DFT results

Crystal  Symmetry  System  Method  Remark  ΔEf [eV]
La7Ir3  P63mc, #186  neutral lanthanum vacancy (V_La) (site 1 of 3), iridium-rich, 40 atoms/cell  DFT (PBEsol)  -  1.97
Sr2Ca2Zn3  R-3m, #166  neutral calcium interstitial (Ca_i), 28-atom simulation cell, with respect to the elemental phases  PET-OMAD-S (machine-learned potential)  -  0.52
ScTiCu4Al2  P4/mmm, #123  neutral copper-on-aluminum antisite (Cu_Al) (8-fold site), 32-atom simulation cell, with respect to the elemental phases  DFT (PBEsol)  -  0.94
Rh3Cu  C2/m  neutral O interstitial, 32-atom cell, Cu-rich  optPBE-vdW  doubtful: it includes the strain energy of another functional's geometry  1.20
MgZr6Sn  P-6m2, #187  neutral tin interstitial (Sn_i), 24-atom simulation cell, with respect to the elemental phases  rMS-RPBEl  doubtful: it includes the strain energy of another functional's geometry  2.60
Rh6PtGa  C2/m, #12  neutral gallium-on-platinum antisite (Ga_Pt), 32-atom simulation cell, with respect to the elemental phases  optB88-vdW  doubtful: it includes the strain energy of another functional's geometry  -1.15
Ba2MgCu3As4  P-4m2, #115  neutral arsenic vacancy (V_As) (site 3 of 3), 30-atom simulation cell, with respect to the elemental phases  DFT (r2SCAN)  -  3.15
NbMo6  R-3, #148  neutral oxygen in an interstitial position (O_i), niobium-rich, 35 atoms/cell  r2SCAN+D3(BJ)-ATM  -  -0.27
La2Y2Sn2O  I4/mmm, #139  neutral oxygen interstitial (O_i), 35-atom simulation cell, with respect to the elemental phases  hybrid DFT (HSE06)  doubtful: it includes the strain energy of another functional's geometry  -4.70
triiron silicide (Fe3Si)  P4/mmm, #123  neutral iron vacancy (V_Fe) (next to 4 Fe and 4 Si), iron-rich, 32 atoms/cell  PET-OMat-S (machine-learned potential)  -  1.18
Hf3Zr3CN5  Pmm2, #25  neutral nitrogen vacancy (V_N) (site 4 of 5), 24-atom simulation cell, with respect to the elemental phases  hybrid DFT (HSE06)  doubtful: it includes the strain energy of another functional's geometry  3.41
CsBa2Nb3O10  P4/mmm  neutral O vacancy (site 4 of 4), 32-atom cell, from the pure elements  DFT (PBEsol)  -  5.72